DFT results

A C atom (in a molecule with no bond to the surface; bonded to 2 O and C) of intact adsorbed CF3COOH on Si(100)-(2×1) slab with one OH at the same end of every dimer in a row and one H at the opposite end (adsorbate coverage of 0.85 per nm²) was studied in r²SCAN+rVV10 (remark: the surface is metastable, as it has a lower form; at best metastable, as a reacted form is lower), where its distance from C to its nearest bonded O neighbour equals 1.21 angstrom, its maximum C–O bond length equals 1.30 angstrom, its C–C bond length equals 1.55 angstrom and its vertical distance above the highest heavy atom of the adsorbate-free surface equals 1.3 angstrom.